Computed values

According to r2SCAN meta-GGA, a free-standing 0.8 nm diameter [110] nanowire of HfN (Fm-3m) (14 atoms per repeat, as Hf7N7, 300 K, current along the wire) (remark: not checked against measurements; magnetic here, unlike the bulk, perhaps spuriously; another spin state competes; gapped, so only thermal carriers conduct and the value is very unsure) has a ballistic conductance Gb of 0.566 G₀, a G_ballistic/A of 0.0873 ×10¹⁵ S/m², a per-area ballistic conductance ratio (G/A)/(G/A)_bulk of 0.0756, a ratio of electrical conductivity to that of the bulk for a common constant relaxation time of 0.0124 and a majority-spin fraction of the ballistic conductance of 47 %.

At the RPBE on rescaled r2SCAN geometries level, an isolated [100] wire in vacuum, 0.93 nm in diameter, of ditungsten nitride (#141) (24 atoms per repeat, as W16N8, 300 K, current along the wire) (remark: not checked against measurements) shows a ballistic conductance G with a rigid -0.2 eV shift of the Fermi level of 4.78 G₀, a ballistic conductance G with a rigid -0.1 eV shift of the Fermi level of 4.05 G₀, a ballistic conductance G with a rigid +0.1 eV shift of the Fermi level of 5.04 G₀ and a ballistic conductance G with a rigid +0.2 eV shift of the Fermi level of 5.11 G₀.

According to r2SCAN meta-GGA, a free-standing 2.04 nm diameter [100] nanowire of Ir (Fm-3m) (88 atoms per repeat, 300 K, current along the wire) (remark: not checked against measurements) has a ballistic conductance Gb of 37.1 G₀, a G_ballistic/A of 0.881 ×10¹⁵ S/m², a per-area ballistic conductance ratio (G/A)/(G/A)_bulk of 0.435 and a ratio of electrical conductivity to that of the bulk for a common constant relaxation time of 0.167.

At the r2SCAN meta-GGA level, an isolated [100] wire in vacuum, 1.21 nm in diameter, of niobium phosphide (#109) (24 atoms per repeat, as Nb12P12, 300 K, current along the wire) (remark: not checked against measurements; magnetic here, unlike the bulk, perhaps spuriously; functionals differ widely on its moments; another spin state competes) shows a ballistic conductance Gb of 5.00 G₀, a G_ballistic/A of 0.336 ×10¹⁵ S/m², a per-area ballistic conductance ratio (G/A)/(G/A)_bulk of 5.57, a ratio of electrical conductivity to that of the bulk for a common constant relaxation time of 3.16 and a max(Gup, G_down)/G_total in the ballistic limit of 59 %.

At the r2SCAN meta-GGA level, an isolated [111] wire in vacuum, 0.81 nm in diameter, of AlOs (#221) (20 atoms per repeat, as Al10Os10, 300 K, current along the wire) (remark: not checked against measurements; partly reconstructed from the ideal cut; magnetic here, unlike the bulk, perhaps spuriously; functionals differ widely on its moments; another spin state competes; another spin state is nearly tied, and may conduct very differently) shows a ballistic conductance G with a rigid -0.2 eV shift of the Fermi level of 4.70 G₀, a ballistic conductance G with a rigid -0.1 eV shift of the Fermi level of 3.92 G₀, a ballistic conductance G with a rigid +0.1 eV shift of the Fermi level of 4.29 G₀ and a ballistic conductance G with a rigid +0.2 eV shift of the Fermi level of 3.50 G₀.

According to RPBE on rescaled r2SCAN geometries, a free-standing 0.59 nm diameter [111] nanowire of Mo3Si (Pm-3n) (16 atoms per repeat, as Mo12Si4, 300 K, current along the wire) (remark: not checked against measurements; functionals differ widely on its moments; gapped, so only thermal carriers conduct and the value is very unsure) has a ballistic conductance Gb of 0.261 G₀, a G_ballistic/A of 0.0722 ×10¹⁵ S/m², a per-area ballistic conductance ratio (G/A)/(G/A)_bulk of 0.0944, a ratio of electrical conductivity to that of the bulk for a common constant relaxation time of 0.0139 and a max(Gup, G_down)/G_total in the ballistic limit of 52 %.

According to RPBE on rescaled r2SCAN geometries, an isolated [100] wire in vacuum, 0.96 nm in diameter, of purple plague (#225) (24 atoms per repeat, as Al16Au8, 300 K, current along the wire) (remark: not checked against measurements) has a ballistic conductance Gb of 4.83 G₀, a G_ballistic/A of 0.504 ×10¹⁵ S/m², a per-area ballistic conductance ratio (G/A)/(G/A)_bulk of 0.693 and a ratio of electrical conductivity to that of the bulk for a common constant relaxation time of 0.408.

At the r2SCAN meta-GGA level, a free-standing 0.96 nm diameter [2-1-10] nanowire of Pd2Si (P-62m) (33 atoms per repeat, as Pd22Si11, 300 K, current along the wire) (remark: not checked against measurements; partly reconstructed from the ideal cut) shows a ballistic conductance G with a rigid -0.2 eV shift of the Fermi level of 1.11 G₀, a ballistic conductance G with a rigid -0.1 eV shift of the Fermi level of 2.98 G₀, a ballistic conductance G with a rigid +0.1 eV shift of the Fermi level of 1.94 G₀ and a ballistic conductance G with a rigid +0.2 eV shift of the Fermi level of 1.97 G₀.

According to PBEsol + non-self-consistent spin-orbit coupling on rescaled r2SCAN geometries, an isolated [001] wire in vacuum, 0.61 nm in diameter, of palladium monosilicide (#62) (12 atoms per repeat, as Pd6Si6, 300 K, current along the wire) (remark: not checked against measurements) has a ballistic conductance Gb of 1.06 G₀, a G_ballistic/A of 0.287 ×10¹⁵ S/m², a per-area ballistic conductance ratio (G/A)/(G/A)_bulk of 0.621 and a ratio of electrical conductivity to that of the bulk for a common constant relaxation time of 0.167.

At the r2SCAN meta-GGA level, a free-standing 0.86 nm diameter [0001] nanowire of Cu2Al3 (P-3m1) (20 atoms per repeat, as Al12Cu8, 300 K, current along the wire) (remark: not checked against measurements) shows a ballistic conductance Gb of 2.99 G₀, a G_ballistic/A of 0.398 ×10¹⁵ S/m², a per-area ballistic conductance ratio (G/A)/(G/A)_bulk of 0.749 and a ratio of electrical conductivity to that of the bulk for a common constant relaxation time of 0.436.

According to r2SCAN meta-GGA, a free-standing 0.64 nm diameter [001] nanowire of Ni2Si (Pnma) (21 atoms per repeat, as Ni14Si7, 300 K, current along the wire) (remark: not checked against measurements; magnetic here, unlike the bulk, perhaps spuriously; functionals differ widely on its moments; another spin state competes; another spin state is nearly tied, and may conduct very differently) has a ballistic conductance G with a rigid -0.1 eV shift of the Fermi level of 2.74 G₀ and a ballistic conductance G with a rigid +0.1 eV shift of the Fermi level of 2.48 G₀.

At the r2SCAN meta-GGA level, an isolated [110] wire in vacuum, 1.35 nm in diameter, of copper dialuminide (#140) (84 atoms per repeat, as Al56Cu28, 300 K, current along the wire) (remark: not checked against measurements) shows a ballistic conductance G with a rigid +0.1 eV shift of the Fermi level of 8.50 G₀ and a ballistic conductance G with a rigid +0.2 eV shift of the Fermi level of 5.27 G₀.